According to r²SCAN+rVV10, for the best-conducting or the mean polarisation, B2 LiHg has an energy of the lowest plasmon for the best-conducting or the mean polarisation of 5.99 eV. According to r2SCAN, ZnHf2Zr3Ta2O16 (P21) has a shear modulus of 104 GPa and a Young's modulus of 270 GPa.